Sr2NiFeN2 (space group P42/mnm) by DFT-r2SCAN → mean atomic volume 17 Å3/atom
osmium ditelluride (OsTe2) (space group Pa-3), nonmagnetic calculation by DFT-r2SCAN → ΔH_f -0.1 eV/atom
HfAl3C3 (space group P63/mmc) by DFT-PBE → bulk modulus 185 GPa
Ta3B4C (space group P63/mmc) by DFT-r2SCAN → calculated density 12.94 g/cm3, formation energy with respect to competing phases 32 meV per atom, atomisation energy per atom 7.73 eV/atom, density of states at the Fermi level 0.21 per eV per atom
Rb2TlLuF6 (space group P21) by DFT-HSE06 → ΔH_f -3.2 eV/atom
LiSr2IrO6 (space group I4/m) by DFT-r2SCAN → net magnetic moment μ 0.2 μ_B/atom
LiCaAlF6 (space group P6322) by DFT-r2SCAN → calculated density 2.99 g/cm3, formation energy with respect to competing phases 9 meV per atom, atomisation energy per atom 5.25 eV/atom [measured: LiCaAlF6 (trigonal, P-31c): density 2.99 g/cm³ (300 K)]
Zn4FeScO7 (space group R3m) by r2SCAN+U → ΔH_f -2.1 eV/atom